DFT results

[r2SCAN+D3(BJ)] Ga3AlSe3S (P3m1): ΔEf = -0.74 eV atom⁻¹
[GGA-PBEsol] KSrBi (P4/nmm): ΔEf = -0.67 eV atom⁻¹
[SCAN] RbGaBr6 (P1) (remark: doubtful: it includes the strain energy of another functional's geometry): ΔEf = -1.15 eV atom⁻¹
[GGA-PBEsol] In6AlAs2Sb5 (Cm): ΔEf = -0.12 eV atom⁻¹
[MACE-MPA-0 (machine-learned potential)] Mn6SSe4Te (P3m1): ΔEf = -0.38 eV atom⁻¹
[PET-OMat-S (machine-learned potential)] Sc4CuAuAg6 (I4mm): ΔEf = -0.37 eV atom⁻¹
[r²SCAN] MnFe15 (Pm-3m): ΔEf = 0.03 eV atom⁻¹
[PET-OMat-S (machine-learned potential)] SrMnNiSi2 (C2): ΔEf = -0.43 eV atom⁻¹